Task: estimate the DFT-r2SCAN result for wurtzite GaN with Ca on 12.5% of the cation sites and compensating vacancies on 4.17% of the N sites (stress-free, one quasi-random Ga42Ca6N46 cell, uniform polarization reversal through the layered hexagonal structure) (remark: the same calculation in r2SCAN+rVV10 missed its lab check; real films switch at far lower fields).
Answer: intrinsic coercive field from the path's steepest slope (forward) 32.9 MV/cm and intrinsic coercive field from the path's steepest slope (backward) 34.2 MV/cm

Task: estimate the r2SCAN+rVV10 result for vacancy-compensated Ba-doped Pca2₁ HfO2, Ba on 3.12% of cation sites and vacancies on 1.56% of O sites ((111) film at 0% biaxial strain, one quasi-random Hf31BaO63 cell, uniform polarization reversal through the tetragonal structure) (remark: this method missed its lab check; the tetragonal structure is distorted; real films switch at far lower fields).
Answer: intrinsic coercive field from the path's steepest slope (forward) 19.5 MV/cm and intrinsic coercive field from the path's steepest slope (backward) 7.8 MV/cm

Task: estimate the DFT-PBEsol result for vacancy-compensated Pb-doped Pca2₁ Hf0.5Zr0.5O2, Pb on 3.12% of cation sites and vacancies on 1.56% of O sites (stress-free, one quasi-random Zr16Hf15PbO63 cell, uniform polarization reversal through the tetragonal structure) (remark: the same calculation in r2SCAN+rVV10 missed its lab check; real films switch at far lower fields).
Answer: intrinsic coercive field from the path's steepest slope (forward) 11.9 MV/cm and intrinsic coercive field from the path's steepest slope (backward) 7.8 MV/cm

Task: estimate the r2SCAN+rVV10 result for vacancy-compensated Y-doped Pca2₁ Hf0.5Zr0.5O2, Y on 6.25% of cation sites and vacancies on 1.56% of O sites ((001) film at 0% biaxial strain, one quasi-random Hf15Zr15Y2O63 cell, uniform polarization reversal through the tetragonal structure) (remark: this method missed its lab check; real films switch at far lower fields).
Answer: intrinsic coercive field from the path's steepest slope (forward) 10.7 MV/cm and intrinsic coercive field from the path's steepest slope (backward) 8.0 MV/cm

Task: estimate the r2SCAN+rVV10 result for polar orthorhombic (Pca21) Hf0.5Zr0.5O2 with Sc on 6.25% of the cation sites and compensating vacancies on 1.56% of the O sites ((001) film at +3% biaxial strain, one quasi-random Hf15Zr15Sc2O63 cell, uniform polarization reversal with the polar and spacer layers swapping roles) (remark: this method missed its lab check; the path passes a structure below both polar states; probably an upper bound; real films switch at far lower fields).
Answer: intrinsic coercive field from the path's steepest slope (forward) 29.8 MV/cm and intrinsic coercive field from the path's steepest slope (backward) 26.0 MV/cm

Task: estimate the r2SCAN+rVV10 result for cation–anion codoped Pca2₁ Hf0.5Zr0.5O2 (Sc on 6.25% of cation sites, F on 3.12% of anion sites) (stress-free, one quasi-random Hf15Zr15Sc2O62F2 cell, uniform polarization reversal with oxygen crossing the cation planes, through Pbcm) (remark: this method missed its lab check; real films switch at far lower fields).
Answer: intrinsic coercive field from the path's steepest slope (forward) 15.0 MV/cm and intrinsic coercive field from the path's steepest slope (backward) 15.0 MV/cm

Q: What does r2SCAN+rVV10 give for polar orthorhombic (Pca21) HfO2 with Lu on 6.25% of the cation sites and Nb on 6.25% of the cation sites (stress-free, one quasi-random Hf28Lu2Nb2O64 cell, uniform polarization reversal with oxygen crossing the cation planes, through Pbcm) (remark: this method missed its lab check; real films switch at far lower fields)?
A: The intrinsic coercive field from the path's steepest slope (forward) is 17.3 MV/cm and the intrinsic coercive field from the path's steepest slope (backward) is 17.2 MV/cm.

Task: estimate the DFT (LDA) result for w-Al0.67Sc0.33N:Ga with Ga at 8.33% of cation sites ((0001) film at 0% biaxial strain, one quasi-random Al28Sc16Ga4N48 cell, uniform polarization reversal through the layered hexagonal structure) (remark: the same calculation in r2SCAN+rVV10 missed its lab check; real films switch at far lower fields).
Answer: intrinsic coercive field from the path's steepest slope (forward) 19.7 MV/cm and intrinsic coercive field from the path's steepest slope (backward) 19.8 MV/cm

Q: What does DFT-PBEsol give for vacancy-compensated Gd-doped Pca2₁ ZrO2, Gd on 6.25% of cation sites and vacancies on 1.56% of O sites ((001) film at -1% biaxial strain, one quasi-random Zr30Gd2O63 cell, uniform polarization reversal with oxygen crossing the cation planes, through Pbcm) (remark: the same calculation in r2SCAN+rVV10 missed its lab check; real films switch at far lower fields)?
A: The intrinsic coercive field from the path's steepest slope (forward) is 17.0 MV/cm and the intrinsic coercive field from the path's steepest slope (backward) is 16.0 MV/cm.

Task: estimate the DFT (LDA) result for polar orthorhombic (Pca21) ZrO2 with Mg on 3.12% of the cation sites and compensating vacancies on 1.56% of the O sites (stress-free, one quasi-random Zr31MgO63 cell, uniform polarization reversal through the tetragonal structure) (remark: the same calculation in r2SCAN+rVV10 missed its lab check; real films switch at far lower fields).
Answer: intrinsic coercive field from the path's steepest slope (forward) 8.1 MV/cm and intrinsic coercive field from the path's steepest slope (backward) 7.4 MV/cm

Q: What does DFT-r2SCAN give for polar orthorhombic (Pca21) Hf0.5Zr0.5O2 with Ce on 6.25% of the cation sites ((111) film at 0% biaxial strain, one quasi-random Hf15Zr15Ce2O64 cell, uniform polarization reversal with the polar and spacer layers swapping roles) (remark: the same calculation in r2SCAN+rVV10 missed its lab check; real films switch at far lower fields)?
A: The intrinsic coercive field from the path's steepest slope (forward) is 12.2 MV/cm and the intrinsic coercive field from the path's steepest slope (backward) is 11.4 MV/cm.

Task: estimate the DFT-r2SCAN result for vacancy-compensated Be-doped Pca2₁ Hf0.5Zr0.5O2, Be on 6.25% of cation sites and vacancies on 3.12% of O sites (stress-free, one quasi-random Hf15Zr15Be2O62 cell, uniform polarization reversal with oxygen crossing the cation planes, through Pbcm) (remark: the same calculation in r2SCAN+rVV10 missed its lab check; real films switch at far lower fields).
Answer: intrinsic coercive field from the path's steepest slope (forward) 21.3 MV/cm and intrinsic coercive field from the path's steepest slope (backward) 22.6 MV/cm

Q: What does DFT-r2SCAN give for vacancy-compensated Mg-doped Pca2₁ HfO2, Mg on 3.12% of cation sites and vacancies on 1.56% of O sites ((111) film at +2% biaxial strain, one quasi-random Hf31MgO63 cell, uniform polarization reversal through the tetragonal structure) (remark: the same calculation in r2SCAN+rVV10 missed its lab check; the tetragonal structure is distorted; real films switch at far lower fields)?
A: The intrinsic coercive field from the path's steepest slope (forward) is 13.3 MV/cm and the intrinsic coercive field from the path's steepest slope (backward) is 10.9 MV/cm.

Q: What does DFT-PBEsol give for polar o-Hf0.5Zr0.5O2 co-doped on the cation sublattice with Gd (6.25%) and Ta (6.25%) (stress-free, one quasi-random Hf14Zr14Gd2Ta2O64 cell, uniform polarization reversal through the tetragonal structure) (remark: the same calculation in r2SCAN+rVV10 missed its lab check; probably an upper bound; real films switch at far lower fields)?
A: The intrinsic coercive field from the path's steepest slope (forward) is 12.9 MV/cm and the intrinsic coercive field from the path's steepest slope (backward) is 11.9 MV/cm.

Q: What does DFT-PBEsol give for vacancy-compensated Sm-doped Pca2₁ HfO2, Sm on 6.25% of cation sites and vacancies on 1.56% of O sites (stress-free, one quasi-random Hf30Sm2O63 cell, uniform polarization reversal with the polar and spacer layers swapping roles) (remark: the same calculation in r2SCAN+rVV10 missed its lab check; another path to the same state is lower; real films switch at far lower fields)?
A: The intrinsic coercive field from the path's steepest slope (forward) is 15.7 MV/cm and the intrinsic coercive field from the path's steepest slope (backward) is 12.4 MV/cm.

Task: estimate the r2SCAN+rVV10 result for vacancy-compensated Y-doped Pca2₁ ZrO2, Y on 6.25% of cation sites and vacancies on 1.56% of O sites ((111) film at 0% biaxial strain, one quasi-random Zr30Y2O63 cell, uniform polarization reversal with oxygen crossing the cation planes, through Pbcm) (remark: this method missed its lab check; real films switch at far lower fields).
Answer: intrinsic coercive field from the path's steepest slope (forward) 15.9 MV/cm and intrinsic coercive field from the path's steepest slope (backward) 14.4 MV/cm

Task: estimate the DFT-r2SCAN result for Pca2_1 Hf0.5Zr0.5O2:(Al,Y) with 3.12% Al and 3.12% Y on the cation sublattice and 1.56% charge-compensating V_O on the O sublattice (stress-free, one quasi-random Hf15Zr15AlYO63 cell, uniform polarization reversal with oxygen crossing the cation planes, through Pbcm) (remark: the same calculation in r2SCAN+rVV10 missed its lab check; real films switch at far lower fields).
Answer: intrinsic coercive field from the path's steepest slope (forward) 14.8 MV/cm and intrinsic coercive field from the path's steepest slope (backward) 14.4 MV/cm

Task: estimate the DFT (LDA) result for vacancy-compensated Ca-doped Pca2₁ HfO2, Ca on 3.12% of cation sites and vacancies on 1.56% of O sites ((111) film at +3% biaxial strain, one quasi-random Hf31CaO63 cell, uniform polarization reversal with the polar and spacer layers swapping roles) (remark: the same calculation in r2SCAN+rVV10 missed its lab check; another path to the same state is lower; real films switch at far lower fields).
Answer: intrinsic coercive field from the path's steepest slope (forward) 16.2 MV/cm and intrinsic coercive field from the path's steepest slope (backward) 15.3 MV/cm

Task: estimate the DFT (LDA) result for vacancy-compensated Sr-doped Pca2₁ ZrO2, Sr on 3.12% of cation sites and vacancies on 1.56% of O sites ((001) film at -3% biaxial strain, one quasi-random Zr31SrO63 cell, uniform polarization reversal with oxygen crossing the cation planes, through Pbcm) (remark: the same calculation in r2SCAN+rVV10 missed its lab check; real films switch at far lower fields).
Answer: intrinsic coercive field from the path's steepest slope (forward) 16.2 MV/cm and intrinsic coercive field from the path's steepest slope (backward) 20.2 MV/cm

Q: What does DFT-r2SCAN give for wurtzite GaN with Gd on 8.33% of the cation sites ((0001) film at -1% biaxial strain, one quasi-random Ga44Gd4N48 cell, uniform polarization reversal through the layered hexagonal structure) (remark: the same calculation in r2SCAN+rVV10 missed its lab check; real films switch at far lower fields)?
A: The intrinsic coercive field from the path's steepest slope (forward) is 44.3 MV/cm and the intrinsic coercive field from the path's steepest slope (backward) is 43.9 MV/cm.

Task: estimate the DFT-r2SCAN result for w-AlN:Gd with Gd at 25% of cation sites (stress-free, one quasi-random Al36Gd12N48 cell, uniform polarization reversal through the layered hexagonal structure) (remark: the same calculation in r2SCAN+rVV10 missed its lab check; real films switch at far lower fields).
Answer: intrinsic coercive field from the path's steepest slope (forward) 31.4 MV/cm and intrinsic coercive field from the path's steepest slope (backward) 28.7 MV/cm

Q: What does DFT-r2SCAN give for polar orthorhombic (Pca21) Hf0.5Zr0.5O2 with La on 12.5% of the cation sites and F on 6.25% of the anion sites (stress-free, one quasi-random Hf14Zr14La4O60F4 cell, uniform polarization reversal with oxygen crossing the cation planes, through Pbcm) (remark: the same calculation in r2SCAN+rVV10 missed its lab check; real films switch at far lower fields)?
A: The intrinsic coercive field from the path's steepest slope (forward) is 16.1 MV/cm and the intrinsic coercive field from the path's steepest slope (backward) is 14.9 MV/cm.

Q: What does DFT (LDA) give for wurtzite GaN co-doped with Mg on 4.17% of cation sites and O on 4.17% of anion sites (stress-free, one quasi-random Ga46Mg2N46O2 cell, uniform polarization reversal through the layered hexagonal structure) (remark: the same calculation in r2SCAN+rVV10 missed its lab check; real films switch at far lower fields)?
A: The intrinsic coercive field from the path's steepest slope (forward) is 39.7 MV/cm and the intrinsic coercive field from the path's steepest slope (backward) is 39.7 MV/cm.

Q: What does DFT-PBEsol give for polar orthorhombic (Pca21) ZrO2 with Ge on 6.25% of the cation sites (stress-free, one quasi-random Zr30Ge2O64 cell, uniform polarization reversal with oxygen crossing the cation planes, through Pbcm) (remark: the same calculation in r2SCAN+rVV10 missed its lab check; real films switch at far lower fields)?
A: The intrinsic coercive field from the path's steepest slope (forward) is 16.5 MV/cm and the intrinsic coercive field from the path's steepest slope (backward) is 16.6 MV/cm.

Task: estimate the r2SCAN+rVV10 result for polar orthorhombic (Pca21) ZrO2 with Ce on 6.25% of the cation sites, with the dopants filling adjacent cation planes in turn, normal to the polar phase's b axis (stress-free, Zr30Ce2O64 cell, uniform polarization reversal through the tetragonal structure) (remark: this method missed its lab check; real films switch at far lower fields).
Answer: intrinsic coercive field from the path's steepest slope (forward) 9.3 MV/cm and intrinsic coercive field from the path's steepest slope (backward) 9.4 MV/cm

Task: estimate the DFT (LDA) result for Al0.75Sc0.25N (wurtzite), Ca content 2.08% and Zr content 2.08% of cation sites (stress-free, one quasi-random Al34Sc12ZrCaN48 cell, uniform polarization reversal through the layered hexagonal structure) (remark: the same calculation in r2SCAN+rVV10 missed its lab check; real films switch at far lower fields).
Answer: intrinsic coercive field from the path's steepest slope (forward) 12.5 MV/cm and intrinsic coercive field from the path's steepest slope (backward) 11.5 MV/cm

Task: estimate the DFT-PBEsol result for polar orthorhombic (Pca21) ZrO2 with Al on 3.12% of the cation sites and Ta on 3.12% of the cation sites (stress-free, one quasi-random Zr30AlTaO64 cell, uniform polarization reversal with oxygen crossing the cation planes, through Pbcm) (remark: the same calculation in r2SCAN+rVV10 missed its lab check; real films switch at far lower fields).
Answer: intrinsic coercive field from the path's steepest slope (forward) 13.0 MV/cm and intrinsic coercive field from the path's steepest slope (backward) 13.1 MV/cm

Task: estimate the DFT (LDA) result for wurtzite AlN with In on 41.7% of the cation sites (stress-free, one quasi-random Al28In20N48 cell, uniform polarization reversal through the layered hexagonal structure) (remark: the same calculation in r2SCAN+rVV10 missed its lab check; real films switch at far lower fields).
Answer: intrinsic coercive field from the path's steepest slope (forward) 34.1 MV/cm and intrinsic coercive field from the path's steepest slope (backward) 34.7 MV/cm

Task: estimate the r2SCAN+rVV10 result for wurtzite Al0.67Sc0.33N co-doped with Mg on 4.17% of cation sites and O on 4.17% of anion sites (stress-free, one quasi-random Al30Sc16Mg2N46O2 cell, uniform polarization reversal through the layered hexagonal structure) (remark: this method missed its lab check; real films switch at far lower fields).
Answer: intrinsic coercive field from the path's steepest slope (forward) 10.4 MV/cm and intrinsic coercive field from the path's steepest slope (backward) 10.4 MV/cm

Q: What does r2SCAN+rVV10 give for vacancy-compensated Sc-doped Pca2₁ ZrO2, Sc on 6.25% of cation sites and vacancies on 1.56% of O sites ((001) film at +2% biaxial strain, one quasi-random Zr30Sc2O63 cell, uniform polarization reversal with the polar and spacer layers swapping roles) (remark: this method missed its lab check; the path passes a structure below both polar states; real films switch at far lower fields)?
A: The intrinsic coercive field from the path's steepest slope (forward) is 27.8 MV/cm and the intrinsic coercive field from the path's steepest slope (backward) is 24.0 MV/cm.

Task: estimate the r2SCAN+rVV10 result for vacancy-compensated Mg-doped Pca2₁ HfO2, Mg on 6.25% of cation sites and vacancies on 3.12% of O sites (stress-free, one quasi-random Hf30Mg2O62 cell, uniform polarization reversal through the tetragonal structure) (remark: this method missed its lab check; the tetragonal structure is distorted; real films switch at far lower fields).
Answer: intrinsic coercive field from the path's steepest slope (forward) 14.7 MV/cm and intrinsic coercive field from the path's steepest slope (backward) 12.9 MV/cm

Task: estimate the r2SCAN+rVV10 result for wurtzite AlN with Sc on 41.7% of the cation sites ((0001) film at +1% biaxial strain, one quasi-random Al28Sc20N48 cell, uniform polarization reversal through the layered hexagonal structure) (remark: this method missed its lab check; real films switch at far lower fields).
Answer: intrinsic coercive field from the path's steepest slope (forward) 13.3 MV/cm and intrinsic coercive field from the path's steepest slope (backward) 13.5 MV/cm